Ta₅C₄N in R3̄m
functional: PBEsol
bulk elastic modulus: 342 GPa

ZrNiZnSi₂ in I4̄m2
functional: HSE06
bulk elastic modulus: 154 GPa